{"compound": "KBa2SrPOTe", "space_group": "Imm2", "system": "element: Ba", "method": "r2SCAN+rVV10", "lowest frequency by r2SCAN with dispersion forces among the optical phonons at the zone's centre and the waves that double the cell [cm⁻¹]": 19}
{"compound": "Ag4CuI5", "space_group": "P4/n", "method": "r2SCAN+rVV10", "lowest frequency by r2SCAN with dispersion forces among the optical phonons at the zone's centre and the waves that double the cell [cm⁻¹]": -22}
{"compound": "Ba2PI", "space_group": "R-3m", "system": "element: Ba", "method": "r2SCAN+rVV10", "lowest frequency by r2SCAN with dispersion forces among the optical phonons at the zone's centre and the waves that double the cell [cm⁻¹]": 34}
{"compound": "Cs2Ba2SbP", "space_group": "Cmm2", "system": "element: Ba", "method": "r2SCAN+rVV10", "lowest frequency by r2SCAN with dispersion forces among the optical phonons at the zone's centre and the waves that double the cell [cm⁻¹]": 7}
{"compound": "NaCuIn2Te4", "space_group": "I-42m", "system": "element: Cu", "method": "r2SCAN+rVV10", "lowest frequency by r2SCAN with dispersion forces among the optical phonons at the zone's centre and the waves that double the cell [cm⁻¹]": 26}